DFT results

Crystal, Symmetry, Case, Method, Remark, Result
AlN(0001) surface with three quarters of its outermost Al atoms capped by OH and the remainder by H2O, -, "etch step *Al + *OH + HF(g) + NH3(g) → *Al-F + H2O(g) + NH3(g) (HF turning OH into H2O, with NH3 as the proton's relay), 1.00 nm² cell", HSE06-D3(BJ)//r2SCAN+rVV10, "one edge is a state of the slab's back; other bonds change too; the polar slab has an unscreened field; the saddle covers only a later part of the step; the surface is metastable, as it has a lower form", "theoretical E_gap (thin slab, incl. surface states, TS) 3.98 eV"
the aqueous equilibrium [Co(C6H5O7)(H2O)3]⁻ ⇌ [Co(C6H5O7)(OH)(H2O)2]²⁻ + H⁺, -, "ligand, in any protonation state: citrate", ωB97M-V/SMD//B3LYP-D4 with no outer waters and a literature proton hydration energy, this method missed its lab check; the method's mean absolute error on like measurements is 4.1 log units, acid dissociation constant (pKa) at 25 °C 13.2; standard reaction Gibbs energy at 25 °C 75.3 kJ mol⁻¹
"a stack of MoSe2, WSe2 and WSe2 (bottom to top) in AbA BaB AcA stacking", -, "sites lettered from the bottom, anions in capitals, strained to a common lattice", rev-vdW-DF2 with spin-orbit coupling, not checked against measurements, valence band edge Ev(K) relative to the vacuum above the top surface -5.083 eV; wavefunction weight on layer 1 from the bottom at the valence band edge Ev 0.00 %; wavefunction weight on layer 2 from the bottom at the valence band edge Ev 1 %; wavefunction weight on layer 3 from the bottom at the valence band edge Ev 99 %; energy of the conduction band bottom at 0.56 of the Γ-to-K line with the top-side vacuum level set to zero -4.181 eV; layer 1 character of the conduction-band minimum (bottom layer = 1) 46 %
reaction MoO2F2(g) + SiH2Cl2(g) → MoO2(SiHCl2)F(g) + HF(g), -, -, transition-state theory with Eckart tunneling on PW6B95-D3(BJ)//ωB97X-D3(BJ), not checked against measurements, log10 of the bimolecular rate constant in cm³/(molecule·s) at 100 °C (high-pressure limit) -38.1; log10 of the bimolecular rate constant in cm³/(molecule·s) at 200 °C (high-pressure limit) -33.1; log10 of the bimolecular rate constant in cm³/(molecule·s) at 300 °C (high-pressure limit) -29.7; log10 of the bimolecular rate constant in cm³/(molecule·s) at 400 °C (high-pressure limit) -27.4
adsorbed TiCl4 on bare Ni(100), -, "coverage 1.04 per nm², intact", rev-vdW-DF2, -, length of the shortest adsorbate-to-surface Ti-Ni bond 2.06 angstrom
"Zn-substituted h-BN monolayer with an adjacent V_N, Zn on the B sublattice, free-standing", -, -, rev-vdW-DF2, "a lower bound, as the guest's own compounds aren't counted; not checked against measurements", "neutral defect formation energy under B-rich conditions, with μ_Zn referenced to hcp Zn 5.21 eV; neutral defect formation energy under N-rich conditions, with μ_Zn referenced to hcp Zn 5.21 eV"
c-BAs, -, "Ni_{i} defect, neutral", r2SCAN + T-matrix, "not checked against measurements; rough, as an atom is too loosely held to be harmonic", frequency of resonant phonon scattering 1.6 THz
polar orthorhombic (Pca21) HfO2 with Ni on 6.25% of the cation sites and compensating vacancies on 3.12% of the O sites, -, "stress-free, one quasi-random Hf30Ni2O62 cell, uniform polarization reversal with the polar and spacer layers swapping roles", DFT-PBEsol, the same calculation in r2SCAN+rVV10 missed its lab check; another path to the same state is lower; real films switch at far lower fields, "intrinsic coercive field from the maximum slope of the switching path, forward 17.9 MV/cm; intrinsic switching field from the maximum slope of the energy path, backward 16.0 MV/cm"
beta-Ga2O3, C2/m, "Mg on Ga's site next to interstitial H, charge +1, spin 1/2, on the Ga site with 6 O at a mean 2.00 Å, about C1 symmetry, nucleus: Ga with 6 O at 1.93 to 2.11 Å, 2.11 Å from the atom with the most spin", DD-PBE0 on HSE06 geometries, the isotropic part lacks core polarization, gallium-69 contact hyperfine constant -37.7 MHz; axial hyperfine coupling constant b of ⁶⁹Ga (with A∥ = a + 2b) -0.34 MHz
4H-SiC, P63mc, "Ga on Si's site, 4H polytype, charge 0, spin 1/2, on the hexagonal site of Si, about C1 symmetry, nucleus: C with 3 Si at 1.85 to 1.87 Å and 1 Ga at 2.06 Å, with the most spin", r2SCAN on HSE06 geometries, in a test radical the isotropic part was over 25% off the all-electron value, ¹³C isotropic hyperfine parameter a_iso 20.9 MHz; b(¹³C) (where A∥ = a + 2b) 15.2 MHz
MoOCl4 on α-cristobalite SiO2(101) with 2.4 trimethylsiloxy and 2.4 OH groups per nm², -, "coverage 0.61 per nm², intact", r2SCAN+rVV10, one of several forms of this termination, "surface deformation energy 0.04 eV; distortion energy of the adsorbate, E_dist,ads 0.01 eV; interaction term of the adsorption energy, with adsorbate and surface in their deformed geometries -0.61 eV; E_ads,nl (nonlocal dispersion part of the adsorption energy) -0.44 eV; change in zero-point energy upon adsorption 0.02 eV; highest adsorbate harmonic frequency 1045 cm⁻¹"
gas-phase dissociative electron attachment e⁻ + AlCl(OEt) → AlCl + OEt⁻, -, -, ωB97M-V//ωB97X-D3(BJ), not checked against measurements, "Eth (thermochemical, 0 K) 1.01 eV"
the reaction Al(dmap)Cl2* → AlCl2* + dmap* on Al-terminated θ-CuAl2(001), -, dmap: 1-dimethylamino-2-propoxide, RPBE//rev-vdW-DF2, this method puts whole depositions too far uphill, "reaction energy relative to isolated adsorbed species, without coadsorbate interactions 0.23 eV"
"amorphous multicomponent oxide with In, Ga and Zn cations in a mole ratio of 4:2:3", -, "In atom (with a share of the trapped electrons; neighbours O at 2.13, 2.18, 2.19 and 2.32 Å; nearest metal In at 2.72 Å; 3.2 Å from the defect) at interstitial H (charge -1; as a hydroxyl; nearest metals Zn at 2.4 Å, Ga at 2.5 Å, Zn at 3.0 Å, In at 3.2 Å and Ga at 3.3 Å)", DFT-r2SCAN, "not checked against measurements; a learned potential made the glass; it may ionize in a larger cell; metals trap two of the electrons, and in HSE06 such forms are almost never as stable as charge +1; includes a lasting rearrangement of the glass; without the cell's charged background, about 0.2 eV higher per unit of positive charge; with the core hole its sign may differ", "In 1s XPS binding energy shift (initial-state approximation) referenced to the mean of all In sites in the defect-free film 0.07 eV; In 1s binding energy shift without final-state effects, relative to the same atom in the absence of the defect -0.51 eV"
S-substitutional O in freestanding ML 1T-HfS2, -, -, r2SCAN+rVV10, "a lower bound, as the guest's own compounds aren't counted; not checked against measurements", "defect formation energy in the neutral charge state, Hf-rich limit, O2 gas as the O reservoir -5.15 eV; defect formation energy in the neutral charge state, S-rich limit, O2 gas as the O reservoir -2.54 eV"
gas-phase dissociative ionization e⁻ + Ru(EtCp)Me(CO)2 → Ru(EtCp)(CO)2 + CH3⁺ + 2 e⁻, -, -, PBE0-D3(BJ)//ωB97X-D3(BJ), not checked against measurements, "Eth (thermochemical, 0 K) 12.26 eV"